{"formula": "Ge(111) surface with H termination", "case": "reaction Si2H6(g) + H* → Si2H5* + H2(g) (exchange with a surface group; the molecule's Si atom gives one of its own H atoms to the leaving group, and takes the surface's) at a surface Ge atom, 1.25 nm² cell", "xc": "r²SCAN+rVV10", "TS distance between the Si and Ge atoms that become bonded [angstrom]": 4.40, "TS distance between the Si and H atoms that become bonded [angstrom]": 3.23, "d(H–H) at the TS (bond formed) [angstrom]": 1.07, "transition-state interatomic distance of the Si–H bond broken in the reaction, smaller of two values [angstrom]": 1.56, "transition-state interatomic distance of the Si–H bond broken in the reaction, larger of two values [angstrom]": 1.64, "d(Ge–H) at the TS (bond cleaved) [angstrom]": 1.54}
{"formula": "otherwise H-terminated Si(001)-(2×1)", "case": "reaction SiH3Cl(g) → SiH3* + Cl* (dissociative adsorption) at the two atoms of one dimer (bare Ge and bare Ge), 2.36 nm² cell", "xc": "r²SCAN+rVV10", "TS distance between the Si and Ge atoms that become bonded [angstrom]": 2.83, "TS distance between the Cl and Ge atoms that become bonded [angstrom]": 2.43, "d(Si–Cl) at the TS (bond cleaved) [angstrom]": 2.29, "lower bound on the size of the imaginary frequency along the reaction coordinate at the TS [cm-1]": 156}